formula  case  functional  remark  nearest Si neighbor distance of the Ni solute [Å]  nearest Ti neighbor distance of the Ni solute [Å]  Ni solute charge from Bader analysis [e]  μ_Hirshfeld(Ni solute) [μ_B]  Ni solute Voronoi volume [Å^3]
Ni-for-Si substitutional defect at the coincidence heterointerface between C54 TiSi2(001) and Si-terminated 3C-SiC(111)  lowest-energy site, 1 solute per 0.59 nm², 3:7 surface-cell match, 10.7° rotation, SiC strained 1.6% and 1%, a < b < c setting  r²SCAN  an idealized interface, with no sites tried inside the SiC  2.30  2.56  -0.53  0.00  14.0